DFT results

Ba2ZrPbO6 [Fm-3m] was studied in DFT-PBEsol, where its calculated band gap equals 2.4 eV.